We ran r²SCAN on a zirconium substitutional on gallium in cubic GaAl3P4 [P-43m] (an ordered alloy) and found that its closest zirconium–phosphorus distance, charge state +1 is 2.53 angstrom, its Zr off-site displacement, q = +1 is 0.02 angstrom, its closest zirconium–phosphorus distance, charge state 0 is 2.53 angstrom and its Zr off-site displacement, q = 0 is 0.01 angstrom.